Q: What does DFT (r2SCAN) give for Nb₂Ni₃Co (R3̄m)?
A: The mean density of states in a window of roughly ±0.2 eV centred on E_F is 1.480 states/eV per atom.

Experiment gives BaAl2Se4 (P4/nnc) a density of 4.18 g/cm³ (directly measured density).
Task: estimate the DFT (r2SCAN) result for BaAl₂Se₄ (Ama2).
Answer: calculated density 3.964 g/cm^3, nearest-neighbor distance averaged over all atoms 2.509 Å, cell length a 11.02 Å, cell parameter along the b axis 11.64 Å, lattice parameter c 6.627 Å and average distance from the Se site to its 2 nearest neighbors 2.387 Å

Task: estimate the DFT (PBEsol) result for AgAu₃Sn (Cm).
Answer: V/N 18.0 Å³ per atom

Q: What does DFT (LDA) give for HgHf₂Ti (P4/mmm) (on the lattice of MgHf2Ti)?
A: The average v_F is 2.682 10⁵ m/s.

Q: What does DFT (r2SCAN) give for NaLiMgTe₂ (I4̄m2)?
A: The calculated density is 3.529 g/cm^3, the nearest-neighbor distance averaged over all atoms is 2.978 Å, the cell length a is 4.450 Å, the lattice parameter c is 14.70 Å and the average distance from the Na site to its 8 nearest neighbors is 3.723 Å.

Experiment gives unstrained W (β-W (A15), Pm-3n) a density of 19 g/cm³ (X-ray density from lattice constant).
Task: estimate the DFT (r2SCAN) result for W (Pm-3n) (+1% uniaxial strain along [110]).
Answer: calculated density 18.86 g/cm^3, nearest-neighbor distance averaged over all atoms 2.600 Å, shortest W nearest-neighbour distance 2.524 Å, longest W–X distance (X = first-shell neighbor) 3.114 Å and mean transverse strain ε_trans -0.321 %

Task: estimate the DFT (PBEsol) result for CuGa3Bi2Te2 (P-4m2).
Answer: G_VRH 21.93 GPa, VRH Young's modulus 57.01 GPa, elastic modulus C11 79.67 GPa, elastic modulus C12 25.06 GPa, elastic modulus C13 37.97 GPa and elastic modulus C33 65.74 GPa

Task: estimate the DFT (PBEsol) result for MgCu2SnSSe3 (Cm).
Answer: frequency of the lowest Γ-point optical mode (negative values denote imaginary frequencies) 54.69 cm^-1

Task: estimate the DFT (r2SCAN) result for Ba₂Lu₂O₅ (P4/mmm) (at 4 GPa).
Answer: volumetric change -3.594 %

Task: estimate the DD-RSH-CAM result for InAl₂P₃ (Imm2) (at 1 GPa).
Answer: calculated minimum direct energy gap 2.373 eV

Q: What does SevenNet-l3i5 (machine-learned potential) give for HfOs4Pt (F-43m)?
A: The frequency of the lowest Γ-point optical mode (negative values denote imaginary frequencies) is -58.32 cm^-1.

Q: What does hybrid DFT (HSE06) give for Cd₄STe₃ (R3m)?
A: The calculated minimum direct energy gap is 1.062 eV.

Task: estimate the DFT (r2SCAN) result for KGaS₂ (I4/mcm).
Answer: orientationally averaged effective hole mass (harmonic average) 0.947 m₀

Q: What does DFT (PBEsol) give for Ca2AsN3 (Cmc21)?
A: The formation energy is -0.72 eV per atom.

Q: What does hybrid DFT (HSE06) give for Fr₂BaCl₄ (I4/mmm) (on the lattice of Fr2PbCl4)?
A: The calculated energy gap is 5.78 eV.

Q: What does DFT (PBEsol) give for Cs₃RbBr₄ (Cmmm) (+3% uniaxial strain along [001], other dimensions held)?
A: The strain energy E_s is 2.419 meV per atom and the axial stress under uniaxial loading (tensile positive) is 0.558 GPa.

Task: estimate the hybrid DFT (HSE06) result for Mg₂BN₂Br (C2/c) (at 2 GPa).
Answer: calculated minimum direct energy gap 5.199 eV

Q: What does DFT (LDA) give for MgHgS₂ (I4₁/amd) (remark: doubtful: it includes the strain energy of another functional's geometry)?
A: The formation energy is -0.96 eV per atom.

Task: estimate the r2SCAN0 result for In₂GaAsP₂ (Imm2).
Answer: calculated minimum direct energy gap 2.152 eV

Q: What does HISS give for CaPtSiGe₂ (I4mm)?
A: The calculated energy gap is 0.00 eV.

Q: What does DFT (r2SCAN) give for Cu₃BiS₄ (P4̄3m)?
A: The mean density of states in a window of roughly ±0.2 eV centred on E_F is 0.591 states/eV per atom.

Task: estimate the MACE-MPA-0 (machine-learned potential) result for TaIr (Cmmm) (on the lattice of VIr).
Answer: frequency of the lowest Γ-point optical mode (negative values denote imaginary frequencies) 67.77 cm^-1

Q: What does DFT (PBEsol) give for Na₂HgSnSSe₃ (Cm)?
A: The frequency of the lowest Γ-point optical mode (negative values denote imaginary frequencies) is 28.63 cm^-1.

Q: What does DFT (PBEsol) give for SnCdSeTe (P6₃mc) (remark: doubtful: it includes the strain energy of another functional's geometry)?
A: The formation energy is -0.25 eV per atom.